First-principles data

| Compound | Symmetry | System | Functional | Remark | Highest spin magnetic moment among all atomic sites [μB] |
|---|---|---|---|---|---|
| MnCo3Al4 | P4/mmm | neutral aluminum vacancy defect (VAl) (14-fold site), 32-atom cell | r2SCAN | doubtful | 3.051 |
| Tl2MnBr6 | Fm-3m | - | HSE06 | - | 3.442 |
| Ba8AgAs5 | I-4 | Ge substituting for As (site 1 of 2), 20% Ge | MS1 | doubtful: differences from other cells or methods may come from unequal k-meshes, smearings or other settings | 0.270 |
| PrSF | P4/nmm | - | PBEsol | - | 1.926 |
| PtNi3O6 | R3 | - | r2SCAN | - | 1.606 |
| LiBa2RuO6(110) surface | Fm-3m | 5.6 Å film | r2SCAN | - | 0.506 |
| CuZn2P2O8(001) surface | P-1 | 12.3 Å film | PBEsol | - | 0.613 |
| Na2ReI6 | P-31m | - | PBEsol | not the ground state | 2.519 |
| HfZrVS6 | Cm | isolated sheet, 1 layer | HSEsol | - | 1.073 |
| CrHfCN | Cm | - | mBEEF | - | 2.654 |
| HoTlSe2 | R-3m | - | HISS | - | 4.006 |
| Li2MnTeO6(100) surface | C2 | 7.1 Å film | r2SCAN | - | 2.602 |
| ordered Ba0.5Sr0.5LaVO4 | Amm2 | - | HSEsol | - | 1.570 |
| Cd6Hg4Zn2SbSe11 | Cm | - | r²SCAN+D3(BJ) | doubtful: the moment doesn't fit the electron count, so bands are partly filled on this k-mesh | 0.208 |
| Ca4N2ClI | R-3m | C substituting for N, 1 in 8 | r2SCAN | doubtful | 0.669 |
| Pb2FeBiO6(010) surface | C2/m | 5.7 Å film | PBEsol | not the ground state | 1.912 |